The Se recoil in WSe2 (2H, bonded to 3 W, 150 atoms at 0 K, r2SCAN+rVV10 lattice, kick [-1 0.24 0.76 0.03], 38° off bond, 1.0 Å impact parameter with the Se atom 3.1 Å ahead) was studied in r²SCAN molecular dynamics, where its greatest kinetic energy of any other atom (after a recoil of 27.1 eV) equals 6.3 eV and its greatest kinetic energy of any other atom (after a recoil of 29.7 eV) equals 7.5 eV.

Within r²SCAN molecular dynamics, a recoiling Hf atom in HfO2 (monoclinic baddeleyite structure, axes a < b < c, β = 99°, bonded to 7 O, 192-atom cell at 0 K, kicked about 3° off [001], 31° from pointing at a bonded neighbour, on a line that passes 1.1 Å from the O atom 1.8 Å ahead) is found to have a greatest kinetic energy of any other atom (after a recoil of 35.7 eV) of 3.2 eV, a greatest kinetic energy of any other atom (after a recoil of 39.1 eV) of 3.6 eV and a greatest kinetic energy of any other atom (after a recoil of 42.8 eV) of 4.9 eV.

Within r²SCAN molecular dynamics, the Al recoil in AlAs in F-43m, cubic (4-fold coordinated by As, 144 atoms in the cell, 0 K, knock-on direction ≈3° from [111] and 3° from an outward bond vector, As atom 2.5 Å ahead and 0.1 Å off that line) is found to have a greatest kinetic energy of any other atom (after a recoil of 6.91 eV) of 3.7 eV, a greatest kinetic energy of any other atom (after a recoil of 8.29 eV) of 4.5 eV, a greatest kinetic energy of any other atom (after a recoil of 9.95 eV) of 5.6 eV, a greatest kinetic energy of any other atom (after a recoil of 11.9 eV) of 6.9 eV, a greatest kinetic energy of any other atom (after a recoil of 14.3 eV) of 8.5 eV and a greatest kinetic energy of any other atom (after a recoil of 17.2 eV) of 10.4 eV.

The Al recoil in AlF3 (α-AlF3 structure, struck atom bonded to 6 F, 176-atom cell, T = 0 K, recoil along [-0.28 1 -0.72 -0.28] (four-index hexagonal axes), 24° off the nearest bond vector, passing 0.8 Å from the F atom 1.6 Å ahead) was studied in r²SCAN molecular dynamics, where its greatest kinetic energy of any other atom (after a recoil of 11.9 eV) equals 4.1 eV, its greatest kinetic energy of any other atom (after a recoil of 17.2 eV) equals 6.0 eV, its greatest kinetic energy of any other atom (after a recoil of 20.6 eV) equals 7.1 eV, its greatest kinetic energy of any other atom (after a recoil of 24.8 eV) equals 8.6 eV, its greatest kinetic energy of any other atom (after a recoil of 29.7 eV) equals 10.0 eV and its greatest kinetic energy of any other atom (after a recoil of 35.7 eV) equals 11.9 eV.

Within r²SCAN molecular dynamics, a recoiling Si atom in SiC in P63mc (4H polytype, on one of the polytype's inequivalent sites, bonded to 4 C, 192-atom cell at 0 K, kicked about 3° off [000-1], 68° from pointing at a bonded neighbour, on a line that passes 0.2 Å from the C atom 3.1 Å ahead) is found to have a greatest kinetic energy of any other atom (after a recoil of 35.7 eV) of 10.1 eV, a greatest kinetic energy of any other atom (after a recoil of 39.1 eV) of 11.9 eV, a greatest kinetic energy of any other atom (after a recoil of 42.8 eV) of 13.6 eV, a greatest kinetic energy of any other atom (after a recoil of 51.4 eV) of 18.3 eV, a greatest kinetic energy of any other atom (after a recoil of 61.6 eV) of 24.3 eV and a greatest kinetic energy of any other atom (after a recoil of 74 eV) of 31.9 eV.